Computed values

With PBEsol, we obtain for a neutral Cl vacancy (site 2 of 2) in KNaSn2Cl6 [R3] (40-atom cell, from the pure elements) (remark: doubtful) a defect formation energy of 3.12 eV.